{"compound": "clean Al(111) single-crystal surface", "system": "ordered monolayer of the sulfonic acid C4H10O3S (R-SO3H → RSO3* + ½ H2, R = butyl), 4.84 molecules per square nanometre, with 1 in the computational cell", "method": "rev-vdW-DF2", "remark": "this kind of calculation missed its lab check", "film thickness from the topmost atom of the uncoated substrate to the topmost atom of the monolayer, ignoring hydrogen [Å]": 7.3}
{"compound": "pristine (110) face of NiAl", "system": "ordered monolayer of the phosphonic acid C11H25O4P (R-PO(OH)2 → RPO3H* + ½ H2, R = 11-hydroxyundecyl), 3.46 molecules per square nanometre, with 2 in the computational cell", "method": "rev-vdW-DF2", "remark": "this kind of calculation missed its lab check", "film thickness from the topmost atom of the uncoated substrate to the topmost atom of the monolayer, ignoring hydrogen [Å]": 13.2}
{"compound": "alpha-phase Al2O3 with a clean exposed (1-102) plane", "system": "ordered monolayer of the carboxylic acid C9H18O2 (R-COOH → RCOO* + H*, R = octyl, H* on a surface anion), 2.74 molecules per square nanometre, with 2 in the computational cell", "method": "rev-vdW-DF2", "remark": "this kind of calculation missed its lab check", "film thickness from the topmost atom of the uncoated substrate to the topmost atom of the monolayer, ignoring hydrogen [Å]": 6.8}
{"compound": "pristine (100) face of MgO", "system": "ordered monolayer of the alcohol C4H10O (R-OH → RO* + H*, R = butyl, H* on a surface anion), 3.25 molecules per square nanometre, with 2 in the computational cell", "method": "rev-vdW-DF2", "remark": "this kind of calculation missed its lab check; protons moved, so the layer isn't quite the equation's product", "film thickness from the topmost atom of the uncoated substrate to the topmost atom of the monolayer, ignoring hydrogen [Å]": 4.3}
{"compound": "rutile TiO2, clean (110) surface", "system": "ordered monolayer of the phosphonic acid C4H11O3P (R-PO(OH)2 → RPO3H* + H*, R = butyl, H* on a surface anion), 3.49 molecules per square nanometre, with 2 in the computational cell", "method": "rev-vdW-DF2", "remark": "this kind of calculation missed its lab check; sensitive to the slab's thickness; protons moved, so the layer isn't quite the equation's product", "film thickness from the topmost atom of the uncoated substrate to the topmost atom of the monolayer, ignoring hydrogen [Å]": 5.1}
{"compound": "clean Pd(111) single-crystal surface", "system": "ordered monolayer of the thiol C8H18S (R-SH → RS* + ½ H2, R = octyl), 5.09 molecules per square nanometre, with 1 in the computational cell", "method": "rev-vdW-DF2", "remark": "this kind of calculation missed its lab check; r2SCAN+rVV10's magnetism here may be an artefact", "film thickness from the topmost atom of the uncoated substrate to the topmost atom of the monolayer, ignoring hydrogen [Å]": 10.7}
{"compound": "bare Ag(111)", "system": "ordered monolayer of the alkyne C8H6 (R-C≡CH → RCC* + ½ H2, R = phenyl), 4.63 molecules per nm², 2 per cell", "method": "rev-vdW-DF2", "remark": "this kind of calculation missed its lab check", "film thickness from the topmost atom of the uncoated substrate to the topmost atom of the monolayer, ignoring hydrogen [Å]": 6.8}
{"compound": "clean Ru(0001) single-crystal surface", "system": "ordered monolayer of the phosphonic acid C18H39O3P (R-PO(OH)2 → RPO3* + H2, R = octadecyl), 4.54 molecules per square nanometre, with 2 in the computational cell", "method": "rev-vdW-DF2", "remark": "this kind of calculation missed its lab check", "film thickness from the topmost atom of the uncoated substrate to the topmost atom of the monolayer, ignoring hydrogen [Å]": 20.5}
{"compound": "rutile SnO2, clean (110) surface", "system": "ordered monolayer of the thiol C11H22S (R-SH → RS* + H*, R = undec-10-enyl, H* on a surface anion), 4.66 molecules per square nanometre, with 2 in the computational cell", "method": "rev-vdW-DF2", "remark": "this kind of calculation missed its lab check; sensitive to the slab's thickness", "film thickness from the topmost atom of the uncoated substrate to the topmost atom of the monolayer, ignoring hydrogen [Å]": 13.1}
{"compound": "bare Rh(111)", "system": "ordered monolayer of the thiol C12H10S (R-SH → RS* + ½ H2, R = biphenyl-4-yl), 4.6 molecules per nm², 2 per cell", "method": "rev-vdW-DF2", "remark": "this kind of calculation missed its lab check", "film thickness from the topmost atom of the uncoated substrate to the topmost atom of the monolayer, ignoring hydrogen [Å]": 10.3}
{"compound": "bare GaN(10-10)", "system": "ordered monolayer of the thiol C6HF5S (R-SH → RS* + H*, R = pentafluorophenyl, H* on a surface anion), 3.04 molecules per nm², 1 per cell", "method": "rev-vdW-DF2", "remark": "this kind of calculation missed its lab check", "film thickness from the topmost atom of the uncoated substrate to the topmost atom of the monolayer, ignoring hydrogen [Å]": 5.7}
{"compound": "clean Ir(111) single-crystal surface", "system": "ordered monolayer of the phosphonic acid C12H11O3P (R-PO(OH)2 → RPO3H* + ½ H2, R = biphenyl-4-yl), 3.93 molecules per square nanometre, with 2 in the computational cell", "method": "rev-vdW-DF2", "remark": "this kind of calculation missed its lab check", "film thickness from the topmost atom of the uncoated substrate to the topmost atom of the monolayer, ignoring hydrogen [Å]": 10.4}
{"compound": "clean Cu(110) single-crystal surface", "system": "ordered monolayer of the carboxylic acid C9H18O2 (R-COOH → RCOO* + ½ H2, R = octyl), 5.58 molecules per square nanometre, with 1 in the computational cell", "method": "rev-vdW-DF2", "remark": "this kind of calculation missed its lab check", "film thickness from the topmost atom of the uncoated substrate to the topmost atom of the monolayer, ignoring hydrogen [Å]": 11.8}
{"compound": "bare monoclinic ZrO2(001)", "system": "ordered monolayer of the carboxylic acid C11H5F17O2 (R-COOH → RCOO* + H*, R = 1H,1H,2H,2H-perfluorodecyl, H* on a surface anion), 3.73 molecules per nm², 1 per cell", "method": "rev-vdW-DF2", "remark": "this kind of calculation missed its lab check; includes a rearrangement of the surface", "film thickness from the topmost atom of the uncoated substrate to the topmost atom of the monolayer, ignoring hydrogen [Å]": 14.4}
{"compound": "4H-polytype SiC(0001) with every topmost Si atom bearing one OH", "system": "ordered monolayer of the aminosilane C10H12F5NSi (O-H* + R-SiMe2(NMe2) → O-SiMe2R* + HNMe2, R = pentafluorophenyl), 2.44 molecules per square nanometre, with 1 in the computational cell", "method": "rev-vdW-DF2", "remark": "this kind of calculation missed its lab check; on the hexagonally stacked one of this polytype's two terraces", "film thickness from the topmost atom of the uncoated substrate to the topmost atom of the monolayer, ignoring hydrogen [Å]": 6.1}
{"compound": "clean θ-TaN(0001) (Ta-terminated)", "system": "ordered monolayer of the thiol C18H38S (R-SH → RS* + ½ H2, R = octadecyl), 5.38 molecules per square nanometre, with 2 in the computational cell", "method": "rev-vdW-DF2", "remark": "this kind of calculation missed its lab check", "film thickness from the topmost atom of the uncoated substrate to the topmost atom of the monolayer, ignoring hydrogen [Å]": 22.8}